rhombohedral As2B5NP2 (R3m); PET-MAD-S 1.6 (machine-learned potential); compression modulus: 168 GPa
BiTeCl (P63mc), +4.5% biaxial strain in the (0001) plane; PBE+D3(BJ) (remark: without LO-TO splitting); highest phonon wavenumber at q = 0 (without LO–TO splitting): 178 cm⁻¹
hexagonal Hg2La (P6/mmm), -3% biaxial (0001) strain at constant perpendicular cell length; r2SCAN meta-GGA; average nearest-neighbor distance ⟨d_NN⟩: 2.992 Å; shortest bond length from La to its first coordination sphere: 3.357 Å; longest La–neighbour distance in the first coordination sphere: 3.674 Å
orthorhombic O3PdSr2 (Immm), +1.5% biaxial (100) strain at constant perpendicular cell length; DFT (PBE); average nearest-neighbor distance ⟨d_NN⟩: 2.223 Å; shortest bond length from O to its first coordination sphere: 2.047 Å; longest O–neighbour distance in the first coordination sphere: 2.082 Å
SnGe5Si2 (P3m1), -1% uniaxial strain along [0001]; r2SCAN meta-GGA; average transverse strain: 0.152 %
cubic Al4N3P (P-43m); DFT-LDA; wavenumber of the lowest-lying optical phonon at the Brillouin zone centre (negative if imaginary): 244.5 cm⁻¹
cubic Ba2O6TiZr (Fm-3m), biaxially strained by +1.6% in the (110) plane; LDA+U+SOC; theoretical E_g (direct): 2.554 eV
monoclinic Al3GaSe6 (Cm); DFT-LDA; directional harmonic mean hole mass ⟨1/m_h*⟩⁻¹: 0.845 mₑ
trigonal AuCl6MnRb2 (P-3m1), fixed Cs2AuMnCl6 cell; DFT (PBE); density of electronic states g(E) within roughly 0.2 eV on either side of the Fermi level: 0.537 states/eV per atom; spin polarization P close to the Fermi level: 78.23 %; largest local spin magnetic moment μ_spin: 4.026 μ_B
trigonal BeCl2 (P-3m1), uniaxial [1-100] strain of +1.6%; PBE+D3(BJ); a-axis length: 3.265 Å; ρ: 2.530 g/cm^3; average nearest-neighbor distance ⟨d_NN⟩: 2.235 Å; shortest bond length from Cl to its first coordination sphere: 2.235 Å; longest Cl–neighbour distance in the first coordination sphere: 2.293 Å; average transverse strain: -0.412 % [experiment: unstrained BeCl2 (orthorhombic, Ibam): density = 1.9 g/cm³ (298 K)]
HfZr2TiO8 (Pm), +1% uniaxial strain along [001], other dimensions held; DFT-LDA; electron band mass: 1.05 mₑ
tetragonal KLaNb2O6 (P4/mmm); PET-MAD-S 1.6 (machine-learned potential); volume per atom: 13 Å³ per atom
monoclinic InN4ScY2 (C2/m); DFT (PBEsol); directional harmonic mean hole mass ⟨1/m_h*⟩⁻¹: 0.682 mₑ; G_H: 108.5 GPa; Hill-averaged Young's modulus: 271.0 GPa
rhombohedral In (R-3m); DFT (PBEsol); density of electronic states g(E) within roughly 0.4 eV on either side of the Fermi level: 0.421 states/eV per atom; highest Gamma-point phonon wavenumber of the calculated cell: 139.4 cm⁻¹
MoFe (P4/mmm); DFT (PBE); net spin moment: 0.9 Bohr magnetons per atom
ZrRuPtSi2 (I-4m2); PET-OMat-S (machine-learned potential); compression modulus: 186 GPa